Calculated properties

1. rhombohedral ordered Sn₀.₅Si₀.₅C in R3m, +2.4% (0001) biaxial strain: RPBE+D3 average volume per atom 13.9 Å3/atom
2. orthorhombic TaSiC₂ in Pmm2: PET-OMAD-S (machine-learned potential) average volume per atom 11.4 Å3/atom